DFT results

Q: What does r²SCAN with HSE06 band edges give for zinc in an interstitial position (Zn$_{i}$) in germanium?
A: The unpaired electrons (charge +1) is 1 and the unpaired electrons (charge 0) is 0.00.

Q: What does r²SCAN+rVV10 with HSE06 band edges give for Mg vacancy in Sr2MgSb2 (Cmc21)?
A: The unpaired electrons (charge +1) is 1, the unpaired electrons (charge -1) is 1 and the unpaired electrons (charge -2) is 0.00.

Q: What does r²SCAN with HSE06 band edges give for a carbon atom occupying an oxygen lattice site (C$_{O}$) in Ba$_{4}$B$_{2}$ON$_{4}$ (Cmce)?
A: The unpaired electrons (charge -2) is 0.00.

Q: What does r²SCAN with HSE06 band edges give for F on O's site in Li7NbO6 (R3) (site 9b at 0.05 0.68 0.1) (remark: The perfect crystal gains by a distortion that a defect or a carrier set off in another calculation, so it is probably unstable at 0 K, and these numbers are for the undistorted form)?
A: The unpaired electrons (charge +1) is 0.00 and the unpaired electrons (charge 0) is 1.